Calculated properties

Crystal, Space group, Case, Theory, Remark, Result
VNi5In, P4/mmm, "Zn substituting for Ni (10-fold site), 1 in 20", OFR2, -, average DOS within approximately ±0.4 eV of the Fermi level 0.763 states/eV per atom
monoclinic La6PtSe5, "C2/m, monoclinic", -, OFR2, doubtful: it includes the strain energy of another functional's geometry, formation energy -1.99 eV/atom
monoclinic Hf2TaSe4Te2, "C2/m, monoclinic", -, r2SCAN+D3(BJ), -, average DOS within approximately ±0.2 eV of the Fermi level 0.335 states/eV per atom
orthorhombic Sr2SnO4 (strontium orthostannate), "Cmce, orthorhombic", "zirconium at the strontium position (ZrSr), substituted fraction x = 1/8", PET-MAD-S 1.6 (machine-learned potential), -, substitution energy 0.75 eV
orthorhombic SnTe (tin telluride), "Pnma, orthorhombic", "2D sheet, 1L nanosheet", r2SCAN, -, ionization energy 4.19 eV
rhombohedral TlCu2BiCl6, "R-3, rhombohedral", "lead at the bismuth position (PbBi), substituted fraction x = 1/4", WC, doubtful: it includes the strain energy of another functional's geometry, substitution energy 0.04 eV
monoclinic HfPt3S3Se5, "Cm, monoclinic", "neutral sulfur-site vacancy (VS) (site 3 of 3), supercell size: 24 atoms, reference: pure elements", rVV10, doubtful: it relaxed to a cell whose proportions differ from the given one's by over 8%, formation energy 1.88 eV
orthorhombic La5FeAg2(100) surface, "Pbam, orthorhombic", 9.1-Å-thick slab, HISS, -, average DOS within approximately ±0.2 eV of the Fermi level 0.753 states/eV per atom
tetragonal MgWRh2, "P4/mmm, tetragonal", -, r2SCAN, -, a-axis lattice constant 2.872 Å; cell length c 7.158 Å
rhombohedral Hf4Ti3N7, "R3m, rhombohedral", "oxygen at the nitrogen position (ON) (site 7 of 7), 14.3% O-doped", PBEsol+DMFT, -, largest screened d-shell local moment in the paramagnetic phase 0.231 Bohr magnetons; largest instantaneous d-shell moment m_inst 1.500 Bohr magnetons
MgCd5Se4Te2, P3m1, "Bi substituting for Se (site 3 of 4), 1 in 12", BLYP, doubtful, net spin magnetisation per cell 0.378 Bohr magnetons; largest single-site spin moment (m_max) 0.129 Bohr magnetons
Ti3Nb3Al10, Cmmm, "Zr substituting for Nb (next to 12 Al), 1 in 6", PET-OMAD-S (machine-learned potential), -, substitution energy -0.56 eV
monoclinic Sc2Zr3C4, "C2/m, monoclinic", "tantalum at the zirconium position (TaZr) (6-fold site), substituted fraction x = 1/9", PBEsol, -, substitution energy -0.21 eV
LaAu4AgGa2, R-3m, "neutral La interstitial, 32-atom cell", HSE06, -, average DOS within approximately ±0.4 eV of the Fermi level 0.341 states/eV per atom
La2Au4Ag3, -, "slab cut parallel to the (001) plane, thickness: approx. 7 Å, indexing: ordered cell", PBEsol, doubtful, work function φ 3.89 eV
trigonal Hf6VBi2, "P31m, trigonal", "phosphorus at the bismuth position (P_{Bi}), substituted fraction x = 1/6", r2SCAN+SOC, -, average DOS within approximately ±0.4 eV of the Fermi level 0.728 states/eV per atom